First-principles data

When a CsH(100) [Fm-3m]/Si(100) [Fd-3m] junction, fit 2 is calculated with r²SCAN+rVV10, the W<sub>sep</sub> is 0.289 J m-2, the shortest distance across the interface is 3.49 Å and the interface dipole potential is -1.63 eV.